First-principles data

[r2SCAN] rock-salt germanium carbide, +3% biaxial strain in the (001) plane, other dimensions held: theoretical band gap = 0.00 eV
[r²SCAN+rVV10] Ag1 Au2 In2 (No. 156), at 2 GPa: theoretical band gap = 0.00 eV
[revPBE] ScInAl4N6 (Cm), +0.75% biaxial strain in the (010) plane: theoretical band gap = 3.07 eV
[r2SCAN] ordered Sn0.5Ge0.5Se2, sheet: theoretical band gap = 0.47 eV
[PBEsol] Co4 Fe5 Pd1 (No. 83): theoretical band gap = 0.00 eV
[GFN1-xTB (tight binding)] wurtzite Si0.5Ge0.5, +2.4% uniaxial strain along [11-20]: theoretical band gap = 0.16 eV [experiment: Si0.5Ge0.5 (alloy, amorphous): optical gap = 1.45 eV (film, hydrogenated a-Si,Ge:H, about 50 at.% Ge, glow discharge, Tauc plot)]
[WC] Cd2SeTe (P3m1): theoretical band gap = 0.17 eV
[PBEsol] Cd1 Mn1 Te3 Zn1 (No. 44): theoretical band gap = 0.28 eV
[PBE] molybdenum dioxide (No. 225): theoretical band gap = 0.41 eV
[r²SCAN+rVV10] MoB-type tungsten monoboride, -3% biaxial strain in the (001) plane: theoretical band gap = 0.00 eV [experiment: unstrained WB (I41/amd): band gap = 0 eV (a metal, no gap)]
[rev-vdW-DF2] Pt3 S1 Se5 (No. 156), +3% biaxial strain in the (0001) plane, other dimensions held: theoretical band gap = 0.00 eV
[PBE+D3] GeSiO4 (C2221): theoretical band gap = 4.44 eV
[r²SCAN+D4] Ag1 Bi1 Li2 (No. 216): theoretical band gap = 0.00 eV
[PBEsol] Au1 In1 Te2 (No. 187), at 2 GPa: theoretical band gap = 0.00 eV
[PBEsol] Ba2 N2 Zn1 (No. 139), -2% biaxial strain in the (100) plane: theoretical band gap = 0.27 eV
[PBE] Bi4 Li12 O11 S1 (No. 38): theoretical band gap = 0.00 eV
[LDA] Nb1 O10 Ta1 V2 (No. 75): theoretical band gap = 1.66 eV
[BLYP] Ge1 O8 Si2 Sn1 (No. 44), -2% biaxial strain in the (010) plane: theoretical band gap = 3.13 eV
[PBEsol0] cubic BaTiO3 (Pm-3m), +3.38% shear strain between [001] and [110]: theoretical band gap = 3.65 eV [experiment: unstrained BaTiO3 (Pm-3m): band gap = 3.41 eV (thermal gap from high-temperature equilibrium conductivity (above 600 C), conductivity minimum vs PO2)]
[PBEsol] aluminium tantalate (No. 36): theoretical band gap = 3.30 eV
[r²SCANh] Bi1 O6 Sr2 Ta1 (No. 25): theoretical band gap = 2.65 eV
[PBEsol] As2 Cl2 Na3 Sb1 (No. 42): theoretical band gap = 0.00 eV
[PBEsol] AlN (F-43m): theoretical band gap = 3.18 eV [experiment: band gap = 5.4 eV (zincblende, 0 K)]
[r2SCAN] Hf2 Nb1 Si8 Ti5 (No. 25), -2.4% biaxial strain in the (010) plane: theoretical band gap = 0.00 eV